Simulation summary

With DFT-r2SCAN, we obtain for rhombohedral SiGe [R3, #146] a lattice constant a of 9.604 Å, a lattice constant c of 5.879 Å, a density of 4.273 g/cm³, a mean distance to the nearest neighbour of 2.368 Å, a shortest distance from Ge to its first shell of neighbours of 2.366 Å and a longest distance from Ge to its first shell of neighbours of 2.486 Å.
With DFT-r2SCAN, we obtain for orthorhombic HgZn3Te4 [Amm2, #38] a lattice constant a of 4.399 Å, a lattice constant b of 8.810 Å, a lattice constant c of 12.47 Å, a density of 6.234 g/cm³ and a mean distance to the nearest neighbour of 2.672 Å.
With DFT-r2SCAN, we obtain for orthorhombic Mo3Cr [Immm, #71] ((001) biaxial strain, ε = +1%) a lattice constant a of 3.117 Å, a lattice constant b of 4.408 Å, a lattice constant c of 8.619 Å, a density of 9.529 g/cm³, a mean distance to the nearest neighbour of 2.650 Å and a shortest distance from Mo to its first shell of neighbours of 2.641 Å.
Calculations on rhombohedral TlCu2InCl6 [R-3, #148] (P = 4 GPa) with DFT-HSE06 yield a lattice constant a of 6.805 Å, a lattice constant c of 18.06 Å, a density of 4.533 g/cm³, a mean distance to the nearest neighbour of 2.331 Å, a shortest distance from Tl to its first shell of neighbours of 3.030 Å and a longest distance from Tl to its first shell of neighbours of 3.030 Å.
Calculations on trigonal Ga2AlP2As [P-3m1, #164] (P = 3 GPa) with DFT-PBEsol yield a lattice constant a of 3.566 Å, a lattice constant c of 9.020 Å, a density of 5.070 g/cm³, a mean distance to the nearest neighbour of 2.523 Å, a shortest distance from Ga to its first shell of neighbours of 2.496 Å and a longest distance from Ga to its first shell of neighbours of 2.645 Å.
With DFT-HSE06, we obtain for monoclinic Cu2Ga2Se3Te [C2, #5] a lattice constant a of 12.66 Å, a lattice constant b of 5.743 Å, a lattice constant c of 5.771 Å, a density of 5.580 g/cm³, a mean distance to the nearest neighbour of 2.456 Å and a β of the conventional cell of 116.5 °.
Calculations on orthorhombic Mn2C [Pnnm, #58] with DFT-r2SCAN yield a lattice constant a of 4.605 Å, a lattice constant b of 4.715 Å, a lattice constant c of 2.920 Å, a density of 6.384 g/cm³, a mean distance to the nearest neighbour of 1.970 Å and a mean distance from C to its 6 nearest neighbours of 1.972 Å.
Calculations on HgTeSe2 [C2/m] with HSE06+D3 yield a lattice constant a of 7.994 Å, a lattice constant b of 3.962 Å, a lattice constant c of 7.423 Å, a density of 7.242 g/cm³, a mean distance to the nearest neighbour of 2.584 Å and a mean distance from Se to its 3 nearest neighbours of 2.701 Å.
With DFT-r2SCAN, we obtain for orthorhombic In3GaAs4 [Pmm2, #25] a lattice constant a of 4.238 Å, a lattice constant b of 8.490 Å, a lattice constant c of 5.995 Å, a density of 5.496 g/cm³ and a mean distance to the nearest neighbour of 2.552 Å.
With DFT-r2SCAN, we obtain for rhombohedral NaLi2BiBr6 [R-3, #148] a lattice constant a of 6.980 Å, a lattice constant c of 20.81 Å, a density of 4.116 g/cm³, a mean distance to the nearest neighbour of 2.744 Å, a shortest distance from Na to its first shell of neighbours of 2.965 Å and a longest distance from Na to its first shell of neighbours of 2.965 Å.
With DFT-r2SCAN, we obtain for Co2HfGe2 [I4/mmm] a lattice constant a of 3.775 Å, a lattice constant c of 9.939 Å, a density of 10.36 g/cm³ and a mean distance to the nearest neighbour of 2.410 Å.
Calculations on trigonal LaIrBiO6 [P312, #149] with DFT-r2SCAN yield a lattice constant a of 5.504 Å, a lattice constant c of 5.057 Å, a density of 7.962 g/cm³ and a mean distance to the nearest neighbour of 2.045 Å.